First-principles data

The band of the bend of OH bonded to Si (mixed with the Si-O stretch of OH bonded to Si; the lower in wavenumber of 2 such; one mode per cell) at the reacting site before the step Hf-O-H* + AlMe3 → Hf-O-AlMe2* + CH4 (earlier: HfCl4 binds at O-H and loses Cl as HCl, then H2O replaces the grafted group's Cl with OH, releasing HCl (three times)) on α-cristobalite SiO2(101) with 4.9 single silanols per nm² (1.6 nm² cell) was studied in r2SCAN+rVV10, where its contribution of the assigned motion to the band equals 67 %. The band of the rock of CH3 bonded to N (the 2nd highest in wavenumber of 3 such; 3 modes per cell) at the reacting site after the step N-H* + Hf(NMe2)4 → N-Hf(NMe2)3* + HNMe2 on β-Si₃N₄(10-10) with 4.5 NH₂/nm² and 4.5 NH/nm² (1.3 nm² surface cell) was studied in r2SCAN+rVV10 (remark: the product may have lower forms), where its contribution of the assigned motion to the band equals 76 %. Within r2SCAN+rVV10, the band of the Ge-Si stretch of SiH bonded to Ge and two Si (mixed with the motion of the slab's own bonds; one mode per cell) at the reacting site after the step SiH2* → SiH* + H* (bridging neighbouring atoms of two dimers in one row (Si and Ge)) on Si(001)-2×1 without spectator adsorbates (2.4 nm² surface cell) (remark: the product may have lower forms; less sure, as it couples to atoms that were held) is found to have a contribution of the assigned motion to the band of 50 %.